With SevenNet-l3i5 (machine-learned potential), we obtain for the titanium niobium silicide TiNbSi$_{4}$ in F222 (+0.75% uniaxial strain along [001]) an E$_{strained}$ − E$_{unstrained}$ of 0.790 meV atom⁻¹ and an axial stress under uniaxial loading (tensile positive) of 2.311 GPa.
Experiment gives unstrained InN (wurtzite, P63mc) a bulk modulus of 144 GPa (X-ray diffraction). With PBE, we obtain for the indium nitride InN in Fm$\bar{3}$m (on the lattice of PrN) a compression modulus of 39 GPa.